optB86b-vdW predicts that a neutral Ni vacancy (6-fold site) in Ni2AgAl3 (P3m1) (24-atom cell, from the pure elements) (remark: doubtful: it includes the strain energy of another functional's geometry) has a formation energy E_f of 1.54 eV.

PBEsol predicts that neutral H in an interstitial position in Ge7Si4C (Cm) (pure-element reservoirs, 36-atom supercell) has a formation energy E_f of -0.77 eV.

r²SCAN gives a neutral Ti-on-Ni antisite in Ti3Ni4Si4 (C2/m) (33-atom cell, from the pure elements) a formation energy E_f of 2.10 eV.

r²SCAN gives the neutral Y self-interstitial in Bi2Y6Sb3Te (C2/m) (pure-element reservoirs, 36-atom supercell) a formation energy E_f of 4.23 eV.

MACE-MPA-0 (machine-learned potential) gives a neutral vacant O site (site 5 of 6) in Al4GeSiO10 (Amm2) (pure-element reservoirs, 48-atom supercell) a formation energy E_f of 4.96 eV.

r²SCAN gives a neutral vacant Ge site (site 5 of 6) in Sn4Ge3 (P1) (Ge-rich limit, 28-atom supercell) a formation energy E_f of 1.47 eV.

r2SCAN+D3(BJ)-ATM+SOC gives a neutral Ta-on-Ti antisite (next to 4 Ge and 6 Si) in Ti3TaGe2Si6 (C222) (48-atom cell, from the pure elements) a formation energy E_f of 0.38 eV.

SevenNet-l3i5 (machine-learned potential) gives the neutral Ca self-interstitial in Ga3Pd2Ca (P6/mmm) (pure-element reservoirs, 36-atom supercell) a formation energy E_f of 1.28 eV.